[rev-vdW-DF2] substitutional vanadium at the Zr site in free-standing monolayer 1T-ZrSe2 (remark: depends on the cell's size; such values missed their lab check): transition level above valence band (+2/0) = -0.55 eV, transition level below conduction band (+2/0) = 1.01 eV, transition level relative to the vacuum level (+2/0) = -6.31 eV
[binary-encounter-Bethe (BEB) theory on G0W0 levels//ωB97X-D3(BJ)] gaseous SnHBr2, name: dibromohydridotin (remark: not checked against measurements): electron-impact ionization rate coefficient (Maxwellian electrons, kT = 2 eV) = 5.4e-16 m³/s, electron-impact ionization rate coefficient (Maxwellian electrons, kT = 3 eV) = 4.2e-15 m³/s, electron-impact ionization rate coefficient (Maxwellian electrons, kT = 5 eV) = 2.5e-14 m³/s, electron-impact ionization rate coefficient (Maxwellian electrons, kT = 10 eV) = 1.1e-13 m³/s